* Cu2O(100) with 5.6 bridging OH per nm² (a model of copper's native oxide) versus amorphous Si3N4 with 4.3 NH2 and 4.3 NH per nm², initial uptake of MoF6 with no inhibitor, precursor at 10 Pa: transition-state theory on HSE06-D3(BJ)//r2SCAN+rVV10 (no better than guessing on published processes) (remark: r2SCAN+rVV10 missed its lab check on sticking probabilities; first steps on ideal surfaces, not a film's selectivity; one patch of a glass that a learned potential made; the slab has a lower form; this approach missed its lab check on selectivity) log10 of the uptake rate on oxidised Cu over that on Si3N4 (250 °C) 0.7, log10 of the uptake rate on oxidised Cu over that on Si3N4 (400 °C) 1.6, log10 of the uptake rate on oxidised Cu over that on Si3N4 (550 °C) 2.2